First-principles data

DFT (PBE) run on MoTaN (space group P4/nmm), (100) slab, 6.2 Å film finished: surface energy γ = 3.05 J m⁻²
DFT-LDA run on CoLaSi (space group P4/nmm), (100) slab, 10.0 Å film finished: electronic density of states near the Fermi level (within about 0.2 eV) = 0.561 states/eV per atom
DFT (PBE) run on MoTaS₂Te₂ (space group P6̄m2), substitutional vanadium on the Ta site, 1 in 4 (remark: doubtful: it includes the strain energy of another functional's geometry) finished: substitutional energy = -0.20 eV
DFT (PBEsol) run on Bi₂AlGa (space group P4̄m2), Ge_Ga defect, 1 in 8 (remark: doubtful) finished: substitutional energy = 0.55 eV
PW91 run on Sb₂Te₃, 2D form, under -2% of biaxial strain in its plane finished: ionization potential = 4.85 eV
HSE06@PBE run on ZnGeO₃ ilmenite, Si_Ge defect, 1 in 8 finished: calculated max. energy gap near E_F = 4.451 eV, calculated energy gap between occupied and unoccupied states = 4.451 eV
DFT (PBE) run on SrHg (space group R-3m) finished: electronic density of states near the Fermi level (within about 0.4 eV) = 0.653 states/eV per atom
MACE-MPA-0 (machine-learned potential) run on Cd₄S₃O (space group Pm3̄m) finished: formation energy per atom = -0.54 eV atom⁻¹
DFT (PBEsol) run on Cd3ZnTeSe3 (space group Amm2) finished: formation energy per atom = -0.52 eV atom⁻¹
PET-OMat-S (machine-learned potential) run on SnPbSSe (space group R3m), (112̄0) slab, 6.4 Å film finished: surface energy γ = 0.39 J m⁻²
r²SCAN+D4 run on Cd₅S₂SeTe₂ (space group Cm), neutral Liᵢ defect, 30-atom cell (remark: doubtful: the moment doesn't fit the electron count, so bands are partly filled on this k-mesh) finished: calculated max. energy gap near E_F = 0.365 eV, calculated energy gap between occupied and unoccupied states = 0.000 eV
DFT (PBEsol) run on α-PbO2-type GeO₂, (001) slab, 9.7 Å film finished: ionization potential = 7.54 eV
DFT (PBEsol) run on rock-salt CsH (space group Fm-3m) finished: static ε_r = 9.7
DFT (PBEsol) run on monoclinic HfO₂, (010) slab, 7.7 Å film (remark: doubtful: the cell's symmetry or starting geometry may have kept it from a lower structure) finished: surface energy γ = 2.70 J m⁻²
HSE06@PBE run on Pb2TeS (space group R-3m) finished: calculated max. energy gap near E_F = 1.071 eV, calculated energy gap between occupied and unoccupied states = 1.071 eV
rev-vdW-DF2 run on BN (space group P6̄m2), 2D form, 1 layer finished: cleaving energy = 0.35 J m⁻²